{"formula": "Ru(0001)-(2×2) with 0.25 ML of O in hcp sites", "case": "S atom (bonded to C, and to 2 Ru of the surface) of intact adsorbed COS, coverage 0.99 per nm²", "xc": "RPBE ΔSCF on r2SCAN+rVV10 geometries", "remark": "its lab check passed, but had no case like this; partly dissociated, with a bond stretched by over 18%; at best metastable, as a reacted form is lower", "core-level S 2p3/2 binding energy (from the Fermi level, calibrated to one measured line) [eV]": 162.09}